adsorbate-free W(110), surface W atom (bonded to 10 W, and to F and Mo of the adsorbate; level with the adsorbate-free surface's top heavy atom; one of 2 alike) beside the adsorbed product of the step MoF6 → MoF5* + F*, coverage 0.88 per nm²
functional: r²SCAN+rVV10
remark: the product may have lower forms
shortest W–W bond length: 2.69 Å
length of the longest tungsten–tungsten bond: 3.38 Å
tungsten–fluorine bond distance to the adsorbate: 2.12 Å
tungsten–molybdenum bond distance to the adsorbate: 2.66 Å